formula & case & theory & remark & result \\
\hline
pristine W(110) & reaction [C6H5O3P]H* + MoCl5 → [C6H5O3P]MoCl4* + HCl at a full inhibitor layer of phenylphosphonic acid (bound by PhPO3H2 → PC6H6O3* + ½ H2; 2.0 per nm²), 1.48 nm² periodic slab model & r2SCAN+rVV10 & - & H–Cl distance of the forming or breaking bond in the activated complex 1.47 angstrom; Mo–O distance of the forming or breaking bond in the activated complex 2.22 angstrom; O–H distance of the forming or breaking bond in the activated complex 1.32 angstrom; Mo–Cl distance of the forming or breaking bond in the activated complex 2.57 angstrom \\
dimerized Si(100)-(2×1) surface saturated with one H atom per dimer atom & reaction Si-H* + Hf(MeCp)2Me(OMe) → Si-OMe* + HfH(MeCp)2Me (Hf(MeCp)2Me(OMe) = methoxo(methyl)bis(methylcyclopentadienyl)hafnium), 1.18 nm² supercell, gas pressure 10 Pa & transition-state theory on r2SCAN+rVV10 & this method missed its lab check on sticking probabilities; a higher saddle may lie on the way; an unconfirmed saddle; from a constrained structure, not a true saddle & log10 A (s⁻¹), reaction from the adsorbed state, 250 °C 11.3; log10 k$_{fwd}$ (k$_{fwd}$ in s⁻¹, adsorbed reactant) at 250 °C -3.4 \\
amorphous Al$_2$O$_3$ film surface with an areal OH density of 7.2/nm² & reaction O-H* + InMe3 → O-InMe2* + CH4 (InMe3 = trimethylindium) at a full inhibitor layer of (dimethylamino)trimethylsilane (bound by SiMe3(NMe2) + H* → SiC3H9* + C2H7N; 2.7 per nm²), less one molecule per cell,, 1.11 nm² periodic slab model & r2SCAN+rVV10 & one patch of a glass that a learned potential made; the slab has a lower form & H–C distance of the forming or breaking bond in the activated complex 1.44 angstrom; shorter of the two reacting In-O distances at the TS 2.20 angstrom; transition-state In-O distance of the reacting pairs, longer of the two 3.32 angstrom; O–H distance of the forming or breaking bond in the activated complex 1.25 angstrom; In–C distance of the forming or breaking bond in the activated complex 2.33 angstrom \\
bare Rh(111) & reaction HfCl4 → HfCl3* + Cl* at a full inhibitor layer of (dimethylamino)trimethylsilane (bound by SiMe3(NMe2) → SiC5H14N* + ½ H2; 2.0 per nm²), 0.99 nm² cell, gas at 10 Pa & transition-state theory on rev-vdW-DF2//r2SCAN+rVV10 & not checked against measurements; from a constrained structure, not a true saddle; its electronic state is in doubt; r2SCAN+rVV10's magnetism here may be an artefact; the inhibitors move aside, over an unknown barrier; the rate leaves out the wait in a deeper state, so may be far too fast; the top may be a constrained point on the way into the layer; with estimated vibrations & log10 k$_{fwd}$ (k$_{fwd}$ in s⁻¹, adsorbed reactant) at 250 °C 5.7 \\